Calculated properties

[DFT (PBEsol)] C2N2Nb3Zr [No. 156], (11-20) surface, 4.6 Å thick layer: work function = 3.77 eV
[r2SCAN+rVV10] Se3Zr [No. 11], ultrathin sheet, 2-layer: electron affinity = 4.95 eV
[DFT (PBE)] CuH2Li [No. 122], (110) surface, 7.5 Å thick layer: surface energy = 0.56 J/m2
[DFT (PBE)] β-Sn, (101) surface, 22.7 Å thick layer: surface energy = 0.42 J/m2; vs lab value: Sn (I41/amd): mean surface energy = 0.68 J/m² (at the melting point)
[DFT-LDA] VSb2 [I4/mcm], (101) surface, 8.4 Å film: density of states within about 0.2 eV of the Fermi level = 0.808 states/eV per atom
[DFT-LDA] Hf4Se10Zr [No. 12] (remark: doubtful: the gap is so narrow that the bands may be inverted): hole mass (harmonic mean over directions) = 0.218 m_e
[DFT-LDA] IrRhAl2 [P4/mmm], (110) surface, 10.5 Å film (remark: doubtful: it includes the strain energy of another functional's geometry): surface energy = 2.22 J/m2
[DFT (PBE)] Ni4SiGe3 [Pm]: density of states within about 0.4 eV of the Fermi level = 0.323 states/eV per atom, energy of mixing from NiGe and NiSi in the Pnma structure = 7.603 meV/atom